(101) surface of α-cristobalite SiO2 with a single-silanol density of 4.9 nm⁻², etch step (*O)3TiF + HF(g) + H2O(g) → (*O)2TiF2···*OH + H2O(g) (HF adding across the Ti-O back bond, with H2O as the proton's relay; Ti in place of the reacting Si atom), cell area 1.63 nm² by transition-state theory on rev-vdW-DF2//r2SCAN+rVV10 (remark: r2SCAN+rVV10 missed its lab check on barriers; a lower adsorbed state, with the proton already passed, may exist; the products lie above the transition state) => log10(k/s⁻¹) for barrier crossing from the adsorbed state at 25 °C 9.3, log10(k/s⁻¹) for barrier crossing from the adsorbed state at 250 °C 10.7, log10(k/s⁻¹) for barrier crossing from the adsorbed state at 600 °C 11.4
SiClN(CH3)2/MoSi2(10-11) (hexagonal phase, Si termination) by RPBE//rev-vdW-DF2 (remark: the same calculation in rev-vdW-DF2 missed its lab check) => formation energy against CH4(g), NH3(g), SiH4(g), HCl(g) and H2(g) 0.92 eV
hydroxylated α-Al2O3(0001) surface with 15.3 bridging OH groups per nm², band of the bend of OH bonded to two Al (the highest in wavenumber of 4 such; one mode per cell) at the reacting site after the step O-H* + MoOCl4 → O-MoOCl3* + HCl, 1.4 nm² surface cell by PBEsol (remark: not checked against measurements; the product may have lower forms) => out-of-plane IR intensity per cell 15 km/mol
surface-fluorinated bixbyite In2O3(111) (F coverage: 3.4 atoms/nm²), reaction In(py)* + 3 F* → In vacancy + InF3(py)(g) (py = pyridine) at a top In atom (originally bonded to 3 O and 3 F), 1.78 nm² supercell by RPBE//r2SCAN+rVV10 (remark: not checked against measurements; a state may be metastable) => energy required for desorption of the etch product 2.43 eV
GaAs (F-43m) with C on 6.25% of the As sites (1.4×10²¹ cm⁻³), periodic array of neutral dopants, at the undoped r2SCAN lattice, no spin-orbit coupling by LAK on r2SCAN geometries (remark: the same calculation in HSE06 missed its lab check) => blue shift of the absorption edge 0.323 eV, optical effective mass of the valence-band holes 0.472 m0, unscreened Drude plasma energy 2.00 eV
H-transfer step from adsorbed CH2 to the Ru(10-11) surface, CH2* → CH* + H* by RPBE//rev-vdW-DF2 => E_a from the adsorbed reactant 0.17 eV
amorphous In-Ga-Zn oxide (In:Ga:Zn = 2:1:1), In atom (neighbours O at 2.10, 2.13, 2.15, 2.22 and 2.23 Å; nearest metal Ga at 2.99 Å; 4.42 Å from the defect) at an O vacancy (charge +1; the missing O was bonded to 3 In; nearest metals In at 1.8 Å, In at 2.1 Å, In at 2.3 Å, In at 3.1 Å and Ga at 3.3 Å) by LAK on r2SCAN geometries (remark: not checked against measurements; a learned potential made the glass; it may ionize in a larger cell; the isotropic part lacks core polarization; this form is never the stable one in HSE06) => A_iso(¹¹⁵In) 300 MHz, smallest-magnitude eigenvalue of the In-115 hyperfine matrix 293 MHz, ¹¹⁵In HFCC (intermediate-magnitude principal component) 293 MHz, largest-magnitude principal value of the ¹¹⁵In hyperfine tensor 314 MHz
polar orthorhombic (Pca21) Hf0.5Zr0.5O2 with Y on 3.12% of the cation sites, Ga on 3.12% of the cation sites and compensating vacancies on 1.56% of the O sites, stress-free, one quasi-random Hf15Zr15YGaO63 cell by LDA => average clamped static dielectric constant 23.7, κ along the long axis a (static, fixed strain) 20.4, static dielectric tensor component ε_22 at constant strain 24.9, ε_c at fixed strain (static, polar axis) 26.0
gaseous Ru(OMe)2, name: dimethoxoruthenium by binary-encounter-Bethe (BEB) theory on Hartree-Fock orbitals with an ωB97M-V threshold (remark: not checked against measurements; Hartree-Fock's electronic state may differ from DFT's) => Maxwellian-averaged ionization rate coefficient at an electron temperature of 2 eV 3e-16 m³/s, Maxwellian-averaged ionization rate coefficient at an electron temperature of 3 eV 2.4e-15 m³/s, Maxwellian-averaged ionization rate coefficient at an electron temperature of 5 eV 1.6e-14 m³/s, Maxwellian-averaged ionization rate coefficient at an electron temperature of 10 eV 8.5e-14 m³/s
O-transfer step from adsorbed MoOI2 to the Mo(321) surface, MoOI2* → MoI2* + O* by r2SCAN+rVV10//rev-vdW-DF2 (remark: this method puts whole depositions too far uphill; a bond is so stretched that an adsorbate may be little more than its pieces) => energy change of the surface reaction, each species adsorbed on its own -0.32 eV
am-InGaZnO4, O atom (bonded to 1 In, 1 Ga and 1 Zn; to 1 In, 1 Ga and 2 Zn without the defect; 3.01 Å from the defect) at interstitial H (charge -1; as H on metal; nearest metals Ga at 1.6 Å, Zn at 1.8 Å, Zn at 2.9 Å, Zn at 3.2 Å and Zn at 3.3 Å) by HSE06 on r2SCAN geometries (remark: such values missed their lab check; a learned potential made the glass; the structure isn't a minimum in HSE06; usually not the lowest form at this charge) => nuclear quadrupole coupling constant C_Q of ¹⁷O 5.62 MHz
normal Si-Si bond near the interface between nitrided SiO2 and Si(001), 1.1 Å into the Si from interface 2, at a site bonded to 1 O + 3 Si, Fermi level at the VBM of Si by HSE06 (remark: one site in one model; not checked against measurements) => E_f(0) vs. as-built neutral site 0.00 eV
OH* ⟶ H* + O* dissociation on the Si-terminated (111) facet of TiSi2 (C54 phase) by RPBE//rev-vdW-DF2 (remark: not checked against measurements) => energy change of the surface reaction, each species adsorbed on its own -0.43 eV
β-gallia, C–C complex (C_O–C_O), q = -2, 3-fold coordinated O site, host O–Ga bond lengths 1.84–1.94 Å by r2SCAN (remark: such values missed their lab check) => average change in oxygen 1s binding energy from its perfect-crystal value for 4 atoms 2.8 Å from the defect center (initial-state approximation) -1.29 eV, average change in oxygen 1s binding energy from its perfect-crystal value for 4 atoms 3.4 Å from the defect center (initial-state approximation) -0.89 eV
the gas-phase dissociation Ir(C2H4) → Ir + C2H4 by r2SCAN-D4//ωB97X-D3(BJ) (remark: not checked against measurements; includes a large, rough spin-orbit shift) => bond dissociation energy at 0 K 2.21 eV
gas-phase reaction Al(N(CH3)2)2I → AlH(N(CH3)2)I + CH3NCH2 by PBE0-D3(BJ) => imaginary frequency of the transition state (magnitude) 542 1/cm, TS C···H distance (bond cleavage) 1.826 Å, TS Al···N distance (bond cleavage) 1.951 Å, d(Al–H) at the transition state for the incipient bond 1.69 Å
amorphous MoO3 surface bearing 4.1 OH groups per square nanometer, a model of the native oxide on Mo metal, reaction [C2H3O2]* + Ru(tmm)(CO)3 → [C2H3O2]Ru(tmm)(CO)2* + CO (Ru(tmm)(CO)3 = tricarbonyl(trimethylenemethane)ruthenium) at a full inhibitor layer of acetic acid (bound by AcOH + OH* → C2H3O2* + H2O; 4.1 per nm²), surface cell area 1.46 nm² by rev-vdW-DF2//r2SCAN+rVV10 (remark: not checked against measurements; a structure isn't fully relaxed; from a constrained structure, not a true saddle; one patch of a glass that a learned potential made; the reference layer relaxed to a lower form) => energy of the transition state with respect to the separated reactants 1.36 eV, reaction barrier from the adsorbed state 1.83 eV
the gas-phase dissociative ionization e⁻ + Se(SMe)2 → Se(SMe)⁺ + SMe + 2 e⁻ by CCSD(T)//ωB97X-D3(BJ) (remark: not checked against measurements; spin-contaminated) => thermochemical threshold E_th(0 K) 10.55 eV
aqueous cleavage of the Ti-N bond of Ti(OOH)(OH)2-NHTi(OH)3 (a cluster model of titanium nitride in peroxide) by H2O2 (keeping its O-O bond), 3 extra explicit H2O, [etchant] = 1 M, incoming ligand coordinates to the metal first by LC-ωPBE-D3(BJ)/SMD//B3LYP-D4 (remark: this method missed its lab check; the change with temperature is unreliable; the metal has fewer neighbors than in many solids, so may react far more easily than its film; the metal may hold too few waters; ωB97M-V's barriers on metals are below measured ones; forms with a further bridge, which can be much lower, were left out) => log10(k_Eyring/s⁻¹) per bond at 80 °C with 1 mol/L etchant 2.4
monoclinic hafnium dioxide in P21/c, interstitial Ag atom by HSE06 (remark: a further charge may be stable; a lower state may be missing; the carriers may be the host's own; this method missed its lab check) => highest stable charge state 3 e
MgO in Fm-3m, Br on O's site, charge +1, no free-carrier scattering, 1e20 defects/cm³ by r2SCAN + T-matrix and Boltzmann transport (remark: this method missed its lab check on dopants that give free carriers; the defect's scattering is probably a little low) => κ_L (300 K, defect IFC perturbation only) 40.0 W/(m K)
the gas-phase reaction ZnMe(OSiMe3) → ZnMe + OSiMe3 by a collision-limit estimate on ωB97M-V//PBE0-D3(BJ) (remark: not checked against measurements; unsure, as CCSD(T) disagrees) => upper bound on log10(k∞/s⁻¹) at 200 °C -31.6, upper bound on log10(k∞/s⁻¹) at 300 °C -22.9, upper bound on log10(k∞/s⁻¹) at 400 °C -16.9
clean GaN(10-10), strained by −3.0% in its plane, neutral In atom on Ga's site, 1.24 nm² cell by RPBE//r2SCAN+rVV10 (remark: r2SCAN+rVV10 missed its lab check) => segregation energy, 6th atomic layer → first (top) atomic layer (negative = favourable) -0.52 eV, segregation energy from the sixth atomic layer to the second atomic layer, negative if favourable -0.03 eV, segregation energy from the sixth atomic layer to the third atomic layer, negative if favourable -0.12 eV, ΔE(6→4), negative when favorable -0.01 eV
initially bare W(110), after adsorbing 4.7 H per nm², reaction H(g) → H(surface), 0.85 nm² cell by rev-vdW-DF2//r2SCAN+rVV10 (remark: r2SCAN+rVV10 missed its lab check) => coverage-averaged reaction energy, 0 → this coverage -3.16 eV